[DFT (r2SCAN)] CsSbO3 [No. 148]: formation energy from the elements = -1.71 eV per atom
[r2SCAN+U] AlCrF5 [No. 15] (remark: the magnetic order is undecided): net magnetic moment μ = 0.57 Bohr magnetons per atom
[DFT (r2SCAN)] ScMnSb [P-62m]: smallest unscreened plasma frequency for any polarisation direction = 1.33 eV, ħω_p (largest principal component) = 2.19 eV, rms Fermi velocity = 2.27 10⁵ m/s, resistivity × mean free path (ρλ) = 46.5 10⁻¹⁶ Ω m², ρλ figure of merit along the optimum axis = 26.7 10⁻¹⁶ Ω m², ρλ along the worst axis = 73.7 10⁻¹⁶ Ω m²
[r2SCANh] RbAs3O4Cl2 [No. 1]: calculated E_g = 4.70 eV